Computed values

chalcopyrite cadmium germanium diphosphide by GGA-PBEsol -> G_VRH 37.30 GPa, VRH Young's modulus 95.93 GPa, elastic stiffness constant C11 110.8 GPa, elastic stiffness constant C12 56.95 GPa, elastic stiffness constant C13 59.07 GPa
C10H12P2O4 (space group P-1), at 1 GPa by SOGGA11 -> harmonic average of the effective mass of holes over crystal directions 2.296 m0
Al2NAs (space group No. 51) by rev-vdW-DF2 -> average DOS within approximately ±0.2 eV of the Fermi level 0.030 states/eV per atom
La2Sn2O7 (space group Fd-3m), -1.5% uniaxial strain along [110] by HSE -> density 6.841 g/cm³, avg. NN distance rNN 2.134 angstrom, minimum first-shell distance around Sn 2.055 angstrom, maximum distance from Sn to its first-shell neighbors 2.083 angstrom, average strain perpendicular to the loading direction 0.414 %
Co3Zn4 (space group R-3m) by GGA-PBEsol (remark: doubtful: the cells may differ in a second way, such as a distortion that only some of them made, so their differences needn't come from the stated change) -> average DOS within approximately ±0.2 eV of the Fermi level 1.003 states/eV per atom, G_VRH 30.89 GPa, VRH Young's modulus 86.60 GPa, elastic stiffness constant C11 262.8 GPa, elastic stiffness constant C12 136.0 GPa, elastic stiffness constant C13 68.09 GPa
Si9C7 (space group No. 156) by TM (remark: doubtful: it includes the strain energy of another functional's geometry) -> formation energy 0.39 eV per atom
NaRb2SbO4 (space group No. 82) by LDA (remark: doubtful: it includes the strain energy of another functional's geometry) -> formation energy -1.78 eV per atom
Zn2CuP2O8 (space group No. 2), -2.4% (100) biaxial strain by HSE -> theoretical energy band gap 3.79 eV
Mo4W3 (space group No. 42) by EAM (force field) -> V/N 15.8 Å3/atom
PdAgCo4 (space group No. 123) by PET-OMat-S (machine-learned potential) -> elastic stiffness constant C44 87.25 GPa, Poisson's ratio (Voigt–Reuss–Hill average) 0.310, longitudinal acoustic velocity (polycrystalline average) 4.923 km/s, speed of sound (shear waves, polycrystal) 2.584 km/s, Debye temperature from elastic wave velocities 367.5 K
TiFe2Ga5 (space group I4/mmm) by GGA-PBEsol -> average DOS within approximately ±0.2 eV of the Fermi level 0.891 states/eV per atom, spin polarization near the Fermi level -59.91 %, largest local spin magnetic moment μ_spin 1.556 Bohr magnetons
SrCu3O4 (space group Pm-3n), on the lattice of CaCu3O4 by r²SCAN -> reflectance at 589 nm 22.63 %, refractive index n (λ = 589 nm) 1.616, imaginary part of the refractive index at 589 nm 1.229, refractive index n (λ = 193 nm) 1.225, imaginary part of the refractive index at 193 nm 1.019
L12 titanium trialuminide (space group No. 221), uniaxial [110] strain of -3% by GGA-PBEsol -> theoretical energy band gap 0.00 eV; vs observed: unstrained TiAl3 (phase not stated): band gap 0 eV (metallic, no gap)
Al3InAs2P2 (space group No. 156), uniaxial [11-20] strain of -1.5% by PET-OMAD-S (machine-learned potential) -> V/N 22.7 Å3/atom
Hf5Ga2B3 (space group R-3m) by r²SCAN -> density 10.56 g/cm³, avg. NN distance rNN 2.468 angstrom, unit-cell edge length a 3.366 angstrom, cell parameter along the c axis 51.17 angstrom, average B-site bond length (6 nearest neighbors) 2.363 angstrom
Ru5Nb2 (space group No. 166) by HSE -> theoretical energy band gap 0.00 eV
ZnBa3As2O (space group No. 123), at 1 GPa by GLLB-SC -> electron band mass 0.46 m0
Sn2TaS6 (space group No. 148), at the lattice parameters of VSn2S6 by r2SCAN+rVV10+SOC -> average DOS within approximately ±0.2 eV of the Fermi level 0.207 states/eV per atom
WLa4As2Te (space group No. 10) by HSE -> theoretical energy band gap 0.00 eV
AgMnTiS4 (space group Imma), +3% biaxial strain in the (001) plane, other dimensions held by PBEsol+DMFT -> maximum dynamically screened moment of a d shell in the paramagnetic state 3.963 Bohr magnetons, largest instantaneous d-shell magnetic moment 4.080 Bohr magnetons
InBr2I (space group No. 194), at the lattice parameters of TlBr2I by SevenNet-l3i5 (machine-learned potential) -> elastic stiffness constant C11 7.91 GPa, elastic stiffness constant C12 5.29 GPa, elastic stiffness constant C13 8.31 GPa, elastic stiffness constant C33 17.36 GPa, elastic stiffness constant C44 0.29 GPa
CsGeO6Cl (space group No. 149) by MACE-MPA-0 (machine-learned potential) -> V/N 16.0 Å3/atom
Al6Zn6ScY2 (space group No. 69), uniaxial [001] strain of -1.2% by BEEF-vdW -> average DOS within approximately ±0.4 eV of the Fermi level 0.285 states/eV per atom
As2S2Se (space group No. 166), at the lattice parameters of Sc2S2Se by HLE17 -> harmonic average of the effective mass of holes over crystal directions 0.752 m0